DFT results

| Crystal | Symmetry | System | Functional | Remark | Result |
|---|---|---|---|---|---|
| tetragonal Mo₂IrRh intermetallic | P4/mmm | under biaxial strain of +1.6% in the (001) plane | MACE-MPA-0 (machine-learned potential) | - | lowest optical phonon at the zone centre (negative if imaginary) 83.38 cm⁻¹ |
| zinc-blende SiGe | F-43m | +0.75% uniaxial strain along [110] | PBEsol | - | lowest optical phonon at the zone centre (negative if imaginary) 403.8 cm⁻¹ |
| perovskite potassium tantalum oxide | - | shear strain of +3.6% between the [001] and [110] directions | r2SCAN | doubtful: two programs disagree under PBEsol | lowest optical phonon at the zone centre (negative if imaginary) -54.47 cm⁻¹ |
| TiAuZn2 | P4/mmm | - | MACE-MPA-0 (machine-learned potential) | - | lowest optical phonon at the zone centre (negative if imaginary) 57.58 cm⁻¹ |
| hexagonal AuZn₅ intermetallic | P6̄2m | (0001) in-plane biaxial strain of -1.5%, no out-of-plane cell relaxation | HSE06 | - | lowest optical phonon at the zone centre (negative if imaginary) 90.59 cm⁻¹ |
| tetragonal TiGeO₄ | I4̄m2 | (110) in-plane biaxial strain of -3.6%, no out-of-plane cell relaxation | HSE06 | - | lowest optical phonon at the zone centre (negative if imaginary) 197.1 cm⁻¹ |
| hexagonal titanium niobium aluminum carbide TiNbAlC | P6̄m2 | - | PET-OMAD-S (machine-learned potential) | - | lowest optical phonon at the zone centre (negative if imaginary) 84.25 cm⁻¹ |
| CrFeIr2 | I-4m2 | - | HSE06 | - | lowest optical phonon at the zone centre (negative if imaginary) 110.1 cm⁻¹ |
| orthorhombic beryllium dibromide | Ibam | - | rev-vdW-DF2 | - | lowest optical phonon at the zone centre (negative if imaginary) 55.10 cm⁻¹; mean lattice thermal conductivity at 300 K 2.721 W/(m K); mean lattice thermal conductivity at 300 K with a single isotope of each element 2.751 W/(m K) |
| K2SeS | P63mc | +3% biaxial strain in the (0001) plane | PBEsol | - | lowest optical phonon at the zone centre (negative if imaginary) 39.79 cm⁻¹ |
| tetragonal Mg₂ScPb intermetallic | P4/mmm | at the lattice parameters of Mg₂ScSn | r2SCAN | - | lowest optical phonon at the zone centre (negative if imaginary) 128.3 cm⁻¹ |
| monoclinic ZrTiTa₄Mo₆ intermetallic | C2/m | - | PBEsol | - | lowest optical phonon at the zone centre (negative if imaginary) 108.2 cm⁻¹ |
| orthorhombic Mg₂ZnCdTi₂O₈ | Imm2 | - | r2SCAN | - | lowest optical phonon at the zone centre (negative if imaginary) 42.74 cm⁻¹ |
| hexagonal Ti₂RuNiAl₂ intermetallic | P6̄m2 | - | SevenNet-l3i5 (machine-learned potential) | - | lowest optical phonon at the zone centre (negative if imaginary) -47.51 cm⁻¹ |
| 4H-carborundum | - | shear strain of +3% between the [0001] and [11̄00] directions | PBEsol | - | lowest optical phonon at the zone centre (negative if imaginary) 187.4 cm⁻¹ |
| cubic barium ruthenium thallium oxide Ba₂RuTlO₆ | Fm3̄m | - | r2SCAN | not the ground state | lowest optical phonon at the zone centre (negative if imaginary) -103.7 cm⁻¹ |
| trigonal niobium zirconium carbide NbZr₅C₆ | P3̄m1 | - | PET-OMAD-S (machine-learned potential) | - | lowest optical phonon at the zone centre (negative if imaginary) 95.16 cm⁻¹ |
| cubic magnesium lutetium oxide MgLu₃O | Pm3̄m | under biaxial strain of +3% in the (111) plane | PBEsol | - | lowest optical phonon at the zone centre (negative if imaginary) 92.02 cm⁻¹ |
| SeOF2 | P1 | at 3 GPa | HSE06+D3(BJ) | - | lowest optical phonon at the zone centre (negative if imaginary) 130.1 cm⁻¹ |
| ZrPtGa | P63/mmc | - | r2SCAN | - | lowest optical phonon at the zone centre (negative if imaginary) 50.26 cm⁻¹ |
| tetragonal CdGa₂SiAs₄ | I4̄2m | - | r2SCAN | - | lowest optical phonon at the zone centre (negative if imaginary) 63.93 cm⁻¹ |
| rhombohedral yttrium bismuth oxide Y₆BiO₁₂ | R3̄ | -2.4% strain along [0001], no Poisson relaxation | PBEsol | - | lowest optical phonon at the zone centre (negative if imaginary) 128.9 cm⁻¹ |
| InGa7Se6S2 | P3m1 | - | rVV10 | - | lowest optical phonon at the zone centre (negative if imaginary) 12.88 cm⁻¹ |
| tetragonal titanium vanadium silicide TiVSi | P4/nmm | +2% strain along [100], no Poisson relaxation | PBEsol | - | lowest optical phonon at the zone centre (negative if imaginary) 158.0 cm⁻¹ |